Simulation summary

compound, space group, case, theory, remark, result
tetragonal barium titanate, -, "point defect Mn_Ba, dopant-favourable growth limit, (Δμ_Mn, Δμ_Ba) = (-1.56, -4.28) eV with respect to the elements", r²SCAN with HSE06 band edges, the perfect host is probably unstable at 0 K; not checked against measurements, "defect formation energy ΔHD,q (q = +1, EF = EV) -1.27 eV; energy of defect formation with the Fermi level at the gap centre 0.39 eV"
Ge4SeS3, P-1, "interstitial Ti, an ordered alloy, with chemical potentials relative to the elements of 0 eV for Ti", r²SCAN+rVV10 with HSE06 band edges, a lower state may be missing; not checked against measurements, "defect formation energy ΔHD,q (q = +4, EF = EV) -2.01 eV; defect formation energy ΔHD,q (q = +3, EF = EV) -1.86 eV; defect formation energy ΔHD,q (q = +1, EF = EV) -0.40 eV; defect formation energy ΔHD,q (q = -1, EF = EV) 1.83 eV; defect formation energy ΔHD,q (q = -2, EF = EV) 3.21 eV"
Al4Sb3As, "P-43m, cubic", "point defect Cd_Al, chemically ordered alloy, growth conditions giving the lowest formation energy, Δμ(Cd) = 0 eV, Δμ(Al) = -0.32 eV with respect to elemental Cd and Al", r²SCAN+rVV10 with HSE06 band edges, not checked against measurements, "defect formation energy ΔHD,q (q = -1, EF = EV) 1.18 eV; energy of defect formation with the Fermi level at the gap centre 0.47 eV"
GaAlSb2, "P-4m2, tetragonal", "point defect Rh_Ga, ordered alloy, elemental reference states for all atomic chemical potentials", HSE06, a hybrid suits this metal reservoir poorly; not checked against measurements, "defect formation energy ΔHD,q (q = -1, EF = EV) 1.98 eV; defect formation energy ΔHD,q (q = -2, EF = EV) 3.02 eV"
HfZrO4 (HZO), "P21, monoclinic", "point defect Pd_Hf, chemically ordered alloy, growth conditions giving the lowest formation energy, Δμ(Pd) = -0.08 eV, Δμ(Hf) = -9.21 eV with respect to elemental Pd and Hf", r²SCAN with HSE06 band edges, not checked against measurements, "defect formation energy ΔHD,q (q = +1, EF = EV) 1.08 eV; defect formation energy ΔHD,q (q = 0, EF = EV) 1.97 eV; defect formation energy ΔHD,q (q = -1, EF = EV) 4.08 eV; defect formation energy ΔHD,q (q = -2, EF = EV) 6.98 eV; defect formation energy ΔHD,q (q = -3, EF = EV) 10.81 eV; defect formation energy ΔHD,q (q = -4, EF = EV) 14.97 eV"
inverse spinel zinc orthostannate, "P4122, tetragonal", "point defect Al_Sn, dopant-favourable growth limit, (Δμ_Al, Δμ_Sn) = (-6.85, -3.41) eV with respect to the elements", r²SCAN with HSE06 band edges, not checked against measurements, "defect formation energy ΔHD,q (q = +1, EF = EV) 1.29 eV; defect formation energy ΔHD,q (q = 0, EF = EV) 1.82 eV; defect formation energy ΔHD,q (q = -1, EF = EV) 3.08 eV; energy of defect formation with the Fermi level at the gap centre 1.44 eV"
2H-MoTe2, P63/mmc, "B on Mo's site, in the growth that favours it most, with chemical potentials relative to the elements of -0.23 eV for B and -0.92 eV for Mo", r²SCAN+rVV10 with HSE06 band edges, not checked against measurements, "defect formation energy ΔHD,q (q = +1, EF = EV) 3.24 eV; defect formation energy ΔHD,q (q = 0, EF = EV) 3.34 eV; defect formation energy ΔHD,q (q = -1, EF = EV) 3.95 eV; energy of defect formation with the Fermi level at the gap centre 3.34 eV"
luzonite Ga3AlAs4, P-43m, "Rh on Al's site, an ordered alloy, in the growth that favours it most, with chemical potentials relative to the elements of -1.3 eV for Rh and -1.03 eV for Al", r²SCAN with HSE06 band edges, a lower state may be missing; not checked against measurements, "defect formation energy ΔHD,q (q = +1, EF = EV) 1.97 eV; defect formation energy ΔHD,q (q = 0, EF = EV) 2.62 eV"